First-principles data

Calculations on α-molybdenum trichloride in C2/m, no. 12 (-1.2% biaxial strain in the (001) plane) with rVV10 yield a net moment of 0.00 μB/atom.